Calculated properties

crystal	space group	case	functional	remark	result
TiN(001)/ZrO$_{2}$(010)/TiN(001) heterostructure with ZrO$_{2}$ in the monoclinic phase	-	model's 36 Ti atoms bonded to six N in the electrode in a stack	PBEsol on r2SCAN geometries	atoms' shifts narrowly missed their lab check; one small model of the interface; the stack has a lower, rebuilt form; the stack's own moments are left out	mean initial-state Ti 2p binding-energy shift (relative to the mean line inside the electrode) -0.10 eV; lowest initial-state Ti 2p binding-energy shift (relative to the mean line inside the electrode) -0.23 eV; highest initial-state Ti 2p binding-energy shift (relative to the mean line inside the electrode) 0.04 eV
diamond cubic silicon	-	(Bi$_{Si}$–Zn$_{Si}$) defect complex, charge -1, atom: Si with 1 Zn at 2.32 Å and 3 Si at 2.33 to 2.34 Å, 2.3 Å from the defect	PBEsol ΔSCF on r2SCAN geometries	such values missed their lab check; one k-point can split like atoms by about 0.3 eV; the frozen core may make Si's shifts 10 to 20% too large	core-level Si 2p binding-energy shift (relative to the perfect crystal) -0.87 eV
insertion reaction SiH$_{2}$I$_{2}$ + SiCl$_{2}$ → SiHCl$_{2}$SiHI$_{2}$ in the gas phase	-	-	transition-state theory with Eckart tunneling on r2SCAN-D4//ωB97X-D3(BJ)	the same calculation in ωB97M-V missed its lab check on rates; may be far slower at low pressure	log10 of the rate constant in cm³ molecule⁻¹ s⁻¹ (100 °C, high-pressure limit) -20.5; log10 of the rate constant in cm³ molecule⁻¹ s⁻¹ (200 °C, high-pressure limit) -19.4; log10 of the rate constant in cm³ molecule⁻¹ s⁻¹ (300 °C, high-pressure limit) -18.6; log10 of the rate constant in cm³ molecule⁻¹ s⁻¹ (400 °C, high-pressure limit) -18.1
aqueous conversion of [TiOCl3(OH)]²⁻ (distorted square pyramidal, singlet) to [TiOCl3(OH)(H2O)]²⁻ (octahedral, singlet)	-	reaction balanced with liquid water	LC-ωPBE-D3(BJ)/SMD//B3LYP-D4 with no outer waters	not checked against measurements	standard Gibbs energy change at 25 °C 9.5 kJ/mol
monoclinic ZrO$_{2}$, space group P21/c, doped with samarium (12.5% of cation sites) and containing 3.12% compensating oxygen vacancies	-	fully relaxed Zr$_{28}$Sm$_{4}$O$_{62}$ supercell, one special quasi-random structure	DFT-PBEsol	-	mean static permittivity (at fixed strain) 20.7; lowest principal static permittivity (at fixed strain) 17.7; middle principal static permittivity (at fixed strain) 21.3; highest principal static permittivity (at fixed strain) 23.1
AbA BcB CaC AbA BcB CaC AbA BcB-stacked 8-layer MoS$_{2}$	-	atomic planes listed from the bottom, A/B/C for anions and a/b/c for cations	rev-vdW-DF2 with spin-orbit coupling	not checked against measurements	share of the valence band maximum on layer 6 from the bottom 28 %; share of the valence band maximum on layer 7 from the bottom 46 %; share of the valence band maximum on layer 8 from the bottom 18 %; conduction band minimum relative to the vacuum above (at 0.56 of the way from Γ to K) -4.945 eV; share of the conduction band minimum on layer 1 from the bottom 30 %; share of the conduction band minimum on layer 2 from the bottom 39 %
α-SiO$_{2}$(0001) (quartz) bearing 9.7 geminal Si-OH groups per nm²	-	ordered monolayer of the silanetriol C11H26O3Si (O-H* + R-Si(OH)3 → O-Si(OH)2R* + H2O, R = undecyl), grafting density 4.87 molecules/nm², 1 per simulation cell	BEEF-vdW on rev-vdW-DF2 geometries	not checked against measurements; the silanes aren't cross-linked; includes a rearrangement of the surface	reaction energy per molecule (from the uncoated surface and the gas, negative if favourable) -0.64 eV
beta-silicon nitride	-	V$_{Si}$ center, charge 0, spin 1, about Cs symmetry, nucleus: Si with 4 N at 1.73 to 1.74 Å, 4.38 Å from the atom with the most spin, mean of 2 alike	DFT-HSE06	the isotropic part lacks core polarization	isotropic ²⁹Si hyperfine coupling a -2.11 MHz; axial ²⁹Si hyperfine coupling b (A∥ = a + 2b) -0.39 MHz
aqueous Si-Si cleavage reaction between NH$_{3}$ and the Si(SiH$_{3}$)(OH)$_{2}$-SiH$_{3}$ cluster model of silicon	-	3 additional explicit H₂O, etchant at 1 mol L⁻¹, alternative pathway (associative) rather than the lowest found	ωB97M-V/SMD//B3LYP-D4	this method missed its lab check	Gibbs energy barrier at 25 °C (largest rise from the reactants or any minimum reached first) 92.6 kJ/mol
isolated system of one neutral neon atom and one neutral cesium atom	-	pair energy minus the sum of the isolated-atom energies, lowest state found	scalar-relativistic r2SCAN	not checked against measurements	interaction energy (1.2 Å apart) 42.29 eV; interaction energy (1.3 Å apart) 29.65 eV; interaction energy (1.4 Å apart) 21.23 eV; interaction energy (1.5 Å apart) 15.34 eV; interaction energy (1.6 Å apart) 11.08 eV; interaction energy (1.8 Å apart) 5.662 eV
the gas-phase reaction InH2(NEt2) → InH(NEt2) + H	-	-	ωB97M-V//PBE0-D3(BJ)	not checked against measurements	bond dissociation enthalpy at 298 K 304.2 kJ/mol; Gibbs energy of reaction at 298 K and 1 bar 269 kJ/mol; Gibbs energy of reaction at 500 K and 1 bar 245 kJ/mol; Gibbs energy of reaction at 700 K and 1 bar 220 kJ/mol
P(OMe)3 adsorbed on hydroxylated α-Al2O3(0001), with 15.3 bridging OH per nm²	-	coverage 0.73 per nm², intact	RPBE-D3//r2SCAN+rVV10	not checked against measurements	adsorption energy (negative if bound) -0.82 eV
Mo(110), with half a layer of O in threefold hollows (2×1)	-	N atom (bonded to 2 N, and to 2 Mo of the surface) of intact adsorbed benzotriazole, coverage 0.89 per nm²	RPBE ΔSCF on r2SCAN+rVV10 geometries	its lab check passed, but had no case like this	core-level N 1s binding energy (from the Fermi level, calibrated to one measured line) 400.01 eV
adsorbed CF$_{4}$ on Co(0001)	-	-	detailed balance with unit sticking on r2SCAN+rVV10//rev-vdW-DF2	the same calculation in rev-vdW-DF2 missed its lab check on binding energies	log10 of the desorption rate constant in s⁻¹ (200 °C) 12.8; log10 of the desorption rate constant in s⁻¹ (300 °C) 13.0; log10 of the desorption rate constant in s⁻¹ (400 °C) 13.1
hydrogenated amorphous silicon nitride (a-SiN:H, 20 at.% H, Si$_{44}$N$_{62}$H$_{26}$ supercell)	-	reaction Si-N + H2 → Si-H + H-N of one molecule with one Si-N bond, attack at the Si of one SiN4 unit, 1.8 Å bond taken as typical, leaving N shared by 3 Si at 113° and 140° to this bond	r2SCAN+rVV10	this method missed its lab check on reaction energies; the glass is a bond-switching model	free energy of reaction (each gas at 1 bar, 25 °C) 1.88 eV; free energy of reaction (each gas at 1 bar, 400 °C) 2.38 eV; free energy of reaction (each gas at 1 bar, 900 °C) 3.04 eV
bare Cu(111)	-	N atom (bonded to H, and to 3 Cu of the surface) of intact adsorbed NH, coverage 1.14 per nm²	r2SCAN ΔSCF on r2SCAN+rVV10 geometries	-	core-level N 1s binding energy (from the Fermi level, calibrated to one measured line) 396.33 eV
gaseous TiHF	-	name: fluorohydridotitanium	binary-encounter-Bethe (BEB) theory on Hartree-Fock orbitals with an ωB97M-V threshold	not checked against measurements; Hartree-Fock's electronic state may differ from DFT's	peak total electron-impact ionization cross section 5.14 Å²; electron energy at the peak of the ionization cross section 86 eV
antipolar Pbca-Hf$_{0.5}$Zr$_{0.5}$O$_{2}$ with 6.25% of the host cations replaced by yttrium and 1.56% of the oxygen sites left vacant to compensate	-	in-plane cell vectors of the polar phase's (001) plane scaled by -1% biaxial strain, own orientation of lowest energy, one special quasi-random Hf$_{15}$Zr$_{15}$Y$_{2}$O$_{63}$ cell	r2SCAN+rVV10	not checked against measurements	energy relative to the polar Pca21 film -17.6 meV per formula unit
amorphous 4:2:3 indium-gallium-zinc oxide	-	O atom (bonded to 3 In and 1 Zn; 3.79 Å from the defect) at an O vacancy (charge +2; the missing O was bonded to 1 In, 1 Ga and 1 Zn; nearest metals Zn at 2.1 Å, Ga at 2.4 Å, In at 2.5 Å, In at 3.0 Å and Zn at 3.0 Å)	HSE06 on r2SCAN geometries	such values missed their lab check; a learned potential made the glass	quadrupole coupling C_Q of ¹⁷O 4.15 MHz
electron-attachment-induced fragmentation of vapor-phase PtCl₃ into PtCl₂⁻ and neutral Cl	-	-	ωB97M-V//ωB97X-D3(BJ)	not checked against measurements	thermochemical threshold energy at 0 K -1.79 eV
uncovered (111) face of rhodium	-	surface Rh atom (bonded to 9 Rh, and to Ti of the adsorbate; 0.1 Å above the adsorbate-free surface's top heavy atom) beside the adsorbed product of the step TiCl4 → TiCl3* + Cl*, adsorption density 1.01 nm⁻²	r2SCAN ΔSCF on r2SCAN+rVV10 geometries	its lab check passed, but had no case like this; the product may have lower forms	core-level Rh 3d5/2 binding energy (from the Fermi level, calibrated to one measured line) 307.12 eV; core-level Rh 3d5/2 binding-energy shift (relative to the substrate's own line) -0.10 eV; initial-state part of the Rh 3d5/2 shift (relative to the substrate's own line) -0.45 eV; final-state (screening) part of the Rh 3d5/2 shift (relative to the substrate's own line) 0.35 eV
the gas-phase reaction V(nPr)4 → V(nPr)3 + nPr	-	-	ωB97M(2)//PBE0-D3(BJ)	-	bond dissociation enthalpy at 298 K 202.0 kJ/mol
amorphous 2:3:1 indium-gallium-zinc oxide	-	Ga atom (bonded to 4 O at 1.80 to 1.88 Å), pristine, quenched model 1	HSE06 on r2SCAN geometries	such values missed their lab check; a learned potential made the glass	quadrupole coupling C_Q of ⁷¹Ga 19.6 MHz
wurtzite AlN	P63mc	Mg on Al's site next to O on N's site, charge 0, atom: Mg with 3 N at 2.00 to 2.03 Å and 1 O at 2.08 Å, part of the defect	HSE06 ΔSCF on r2SCAN geometries	such values missed their lab check, which had only other elements; the frozen core may make Mg's shifts 10 to 20% too large	core-level Mg 2p binding-energy shift (relative to Mg on Al's site at charge -1) 1.20 eV
a-HfO$_{2}$ with OH coverage of 6.7 nm⁻²	-	surface Hf atom (bonded to 6 O, and to F of the adsorbate; 3.8 Å below the adsorbate-free surface's top heavy atom) beside intact adsorbed HfF4, adsorption density 0.84 nm⁻²	r2SCAN on r2SCAN+rVV10 geometries	one small patch, and a learned potential made the glass	Bader charge of Hf (ground state) 2.62 e; Bader charge of Hf (with the core hole, counting its charge) 2.78 e
a shorted capacitor of wurtzite AlN (0001) between Mo-ended MoN(0001) electrodes	-	8 cation planes thick, NiAs-type MoN strained to fit the film, abrupt single-domain model	r2SCAN+rVV10	not checked against measurements	lower principal strain of the electrode to fit the film (positive if tensile) -4.1 %; higher principal strain of the electrode to fit the film (positive if tensile) -4.1 %
GeNb$_{3}$S$_{6}$	P6$_{3}$/mcm	cell and coordinates from the r²SCAN meta-GGA	r2SCAN+SOC + Boltzmann transport with a constant mean free path	the same calculation in r2SCAN missed its lab check; so anisotropic that a polycrystal's value can lie far from the mean	ordinary weak-field Hall coefficient at 295 K (negative if electron-like) (field along a) 11.3 ×10⁻¹⁰ m³/C; ordinary weak-field Hall coefficient at 295 K (negative if electron-like) (field along c) 14.8 ×10⁻¹⁰ m³/C; ordinary weak-field Hall coefficient at 295 K (negative if electron-like) (averaged over directions) 12.5 ×10⁻¹⁰ m³/C
amorphous In-Ga oxide (In:Ga = 1:2)	-	O atom (bonded to 1 In and 2 Ga; 3.22 Å from the defect) (the higher in coupling of 2 such) at an O vacancy holding one H (charge +1; as H on metal; the missing O was bonded to 1 In and 2 Ga; nearest metals Ga at 1.9 Å, Ga at 2.0 Å, In at 2.3 Å, In at 3.3 Å and Ga at 3.5 Å)	LAK on r2SCAN geometries	such values missed their lab check; a learned potential made the glass	quadrupole coupling C_Q of ¹⁷O 4.35 MHz
bare W(110)	-	reaction MoCl5 → MoCl4* + Cl* at a full inhibitor layer of 2,2,6,6-tetramethyl-3,5-heptanedione (enol) (bound by Hthd → C11H19O2* + ½ H2; 1.3 per nm²), less one molecule per cell,, 1.48 nm² cell, gas at 10 Pa	transition-state theory on optB88-vdW//r2SCAN+rVV10	not checked against measurements; an unconfirmed saddle; other bonds change too; with estimated vibrations	log10 of the reverse rate constant in s⁻¹ (400 °C) 7.2
chlorine-terminated Si(001)-2×1 surface with one phosphorus atom just beneath the reaction site	-	reaction GeH4(g) + Cl* → H* + GeH3Cl(g) (exchange with a surface group; the two bonds swap partners) at a surface Si atom, surface supercell of 2.36 nm²	r2SCAN+rVV10	not checked against measurements; a lower path may exist	activation barrier (from the adsorbed state) 1.55 eV; transition-state energy (relative to the separated reactants) 1.41 eV; reverse barrier (from the adsorbed products) 1.03 eV
gas-phase dissociative electron attachment e⁻ + SnMe2I → SnMe2 + I⁻	-	-	CCSD(T)//ωB97X-D3(BJ)	not checked against measurements	thermochemical threshold energy at 0 K -1.19 eV
an isolated pair of neutral Tc and Ru atoms	-	lowest electronic state found	scalar-relativistic r2SCAN	-	highest occupied orbital energy (1.3 Å apart) -3.73 eV; highest occupied orbital energy (1.4 Å apart) -3.32 eV; highest occupied orbital energy (1.5 Å apart) -3.36 eV; highest occupied orbital energy (1.6 Å apart) -3.38 eV; highest occupied orbital energy (1.8 Å apart) -3.61 eV; highest occupied orbital energy (2 Å apart) -3.95 eV